Computed values

Formula & Space group & Method & Resistivity times mean free path along worst axis [×10⁻¹⁶ Ω m²] \\
\hline
In1 Pt2 Sb1 Sr1 & P2_1/m & r2SCAN & 21.5 \\
Mo1 W2 & Fmmm & r2SCAN & 9.51 \\